At the r²SCAN+rVV10 level, the short-circuited Ru(0001)/Pca2_1-Hf₀.₅Zr₀.₅O₂(111)/Ru(0001) heterostructure (6 cation planes thick, ordered alloy, hcp Ru strained to fit the film, abrupt single-domain model, polarization counted from cubic fluorite, with Hf in place of all the outermost cations at its top interface, polarized toward the top interface, at the interface that the polarization points toward) (remark: not checked against measurements) shows an areal density of O(film)–Ru(electrode) contacts of 6.6 per nm², a shortest contact distance between film O and electrode Ru atoms of 2.05 Å, an average length of interfacial contacts between O atoms of the film and Ru atoms of the electrode of 2.10 Å, an areal density of Hf(film)–Ru(electrode) contacts of 30.9 per nm², a shortest contact distance between film Hf and electrode Ru atoms of 2.96 Å and an average length of interfacial contacts between Hf atoms of the film and Ru atoms of the electrode of 3.35 Å.